Computed values

Co3Pt2Ni3 in R3m by PBEsol → magnetic moment 0.93 μB/atom
CeMg2Si2-type BaPd2As2, at 3 GPa by HSE06 (remark: doubtful: it includes the strain energy of another functional's geometry) → enthalpy relative to the I4/mmm phase -35.55 meV/atom
Ag6Pd in R-3 by r2SCAN → V/N 16.9 Å^3/atom
C14H12N2O4 in P-1, +1.6% biaxial strain in the (001) plane, other dimensions held by rVV10 (remark: doubtful) → effective mass of electrons 3.75 m_0